1. H-covered Si(001)-2×1 with rebonded SB steps, reaction PH3(g) + H* → PH2* + H2(g) (exchange with a surface group; the two bonds swap partners) at a surface Si atom that is rebonded to a step, 4.73 nm² cell: HSE06-D3(BJ)//r2SCAN+rVV10 (remark: not checked against measurements) adsorption energy before reaction (negative if bound) -0.36 eV, reaction energy (from the separated reactants to the separated products) -0.34 eV, reaction energy (from the separated reactants to the adsorbed products, before desorption) -0.42 eV, desorption energy of the gaseous product 0.08 eV
2. α-cristobalite SiO2(101) with single silanols (one OH per surface Si) at 4.9 per nm², reaction Hf-O-H* + LaCp3 → Hf-O-La(C5H5)2* + CpH (next cycle's ligand exchange; following O-H* + HfCl4 → O-HfCl3* + HCl and then O-HfCl3* + H2O → O-HfCl2(OH)* + HCl and then O-HfCl2(OH)* + H2O → O-HfCl(OH)2* + HCl and then O-HfCl(OH)2* + H2O → O-Hf(OH)3* + HCl; the grafted Hf is bonded to one O and one OH of the surface), slab model with a 1.63 nm² lateral cell: rev-vdW-DF2//r2SCAN+rVV10 (remark: not checked against measurements) adsorption energy before reaction (negative if bound) -1.29 eV, reaction energy (from the separated reactants to the separated products) -0.28 eV, reaction energy (from the separated reactants to the separated products, at the best site found) -0.67 eV, reaction energy (from the separated reactants to the adsorbed products, before desorption) -1.24 eV, desorption energy of the gaseous product 0.96 eV